Computed values

PBEsol gives As substituting for Se in VCo3Se4 in P-43m (12.5% As) a density of states within about 0.4 eV of the Fermi energy of 0.887 states/eV per atom.
HSE06 predicts that the point defect Ba_i[0] in BaPd2Ga in Pmmn, no. 59 (32-atom cell, from the pure elements) (remark: doubtful: it includes the strain energy of another functional's geometry) has an E_form of 2.00 eV.
HISS+SOC gives an atomically thin sheet of Li2SeI6 in R-3, no. 148 (3 layers) a valence band maximum below the vacuum level of 6.98 eV.
PBEsol gives BaBi2As in C2/m, no. 12 a ΔH_f of -0.48 eV per atom.
LDA predicts that a (100) slab of CaMnIrGe2 in I-4m2, no. 119 (4.0 Å film) has a total magnetic moment per atom of 0.76 μB/atom.
r2SCAN gives the point defect V_As[0] (next to 4 Al) in Ga3Al5P4As4 in R3m, no. 160 (48-atom cell) a computed HOMO-LUMO energy gap ΔE_HL of 0.000 eV.
LDA predicts that MnGe2 in Fmmm has a computed band gap E_g of 0.00 eV.
TASK predicts that Mg2Pb3S3Se2 in R3m, no. 160 has an orientationally averaged effective hole mass (harmonic average) of 0.283 m_0.
r2SCAN gives NdAuSb2 in P4/nmm, no. 129 a computed band gap E_g of 0.00 eV.
SevenNet-l3i5 (machine-learned potential) predicts that Au substituting for Si in C40 CrSi2 in P6222 (1 in 18) has an energy of substitution of 1.95 eV.
r2SCAN predicts that the (001) surface of SrY2F8 in C2 (15.4 Å film) has a valence band maximum below the vacuum level of 8.40 eV.
r2SCAN predicts that the point defect V_Co[0] (next to 5 Co, 2 Ni and 6 Ti) in Ti5Co6Ni in C2/m, no. 12 (24-atom cell) has a density of states within about 0.4 eV of the Fermi energy of 0.731 states/eV per atom.